{"compound": "Fe9PtNi2", "space_group": "P4/mmm, no. 123", "system": "substitutional Cu impurity at the Fe site (next to 8 Fe), 1 in 18", "method": "PBEsol", "remark": "doubtful: the cells may differ in a second way, such as a distortion that only some of them made, so their differences needn't come from the stated change", "total magnetization of the cell [μB]": 40.87}
{"compound": "TiRhCuSn", "space_group": "F-43m, no. 216", "method": "PBEsol", "remark": "doubtful: the cell is unstable against strain in DFT", "elastic modulus C11 [GPa]": 165.5, "elastic modulus C12 [GPa]": 176.0, "elastic modulus C44 [GPa]": 70.73}
{"compound": "MnRhCoSi", "space_group": "F-43m, no. 216", "method": "r2SCAN", "DOS within ~0.4 eV of EF [states/eV per atom]": 0.263, "spin polarisation of the electronic states near the Fermi level [%]": 87.41, "largest atomic spin magnetic moment [μB]": 3.537}
{"compound": "Ti2Cr2CN3", "space_group": "R-3m, no. 166", "method": "PBEsol", "elastic modulus C13 [GPa]": 188.1, "elastic modulus C33 [GPa]": 475.6, "elastic modulus C44 [GPa]": 187.4, "largest atomic spin magnetic moment [μB]": 1.420, "Poisson's ratio (Hill)": 0.255, "longitudinal sound velocity vl (polycrystalline) [km/s]": 9.144}
{"compound": "Zr4PdAu (110) surface", "space_group": "P4/mmm, no. 123", "system": "7.0 Å film", "method": "r2SCAN+D3(BJ)-ATM", "DOS within ~0.2 eV of EF [states/eV per atom]": 1.449}
{"compound": "Sc2CrH6 (111) surface", "space_group": "Fm-3m, no. 225", "system": "3.7 Å film", "method": "r2SCAN", "γ_surf [J/m²]": 1.03}
{"compound": "BaVNiAs2", "space_group": "I-4m2", "method": "PBEsol", "lattice constant a [Å]": 3.961, "lattice constant c [Å]": 12.90, "density [g/cm3]": 6.512, "mean nearest-neighbour distance [Å]": 2.591, "minimum atomic pair distance r_min [Å]": 2.395}
{"compound": "Si6Ge5C", "space_group": "P31m, no. 157", "method": "PBEsol", "K0 [GPa]": 95}
{"compound": "Ba3ZnO4", "space_group": "R-3c", "system": "neutral Zn interstitial, 32-atom cell", "method": "DD-RSH-CAM", "calculated largest gap near EF [eV]": 3.521, "calculated ε(lowest unoccupied) − ε(highest occupied) [eV]": 3.521}
{"compound": "Al4B2As3Sb3", "space_group": "Cm, no. 8", "system": "substitutional Ge impurity at the Sb site (site 2 of 3), 1 in 9", "method": "r2SCAN", "ΔE_sub [eV]": 0.31}
{"compound": "ordered Cd0.2Hg0.8S (010) surface", "space_group": "Cm, no. 8", "system": "4.2 Å film", "method": "LDA", "ionization energy [eV]": 5.81}
{"compound": "NaCl-type InP", "system": "substitutional Ag impurity at the In site, 12.5% Ag", "method": "SOGGA", "DOS within ~0.4 eV of EF [states/eV per atom]": 0.477}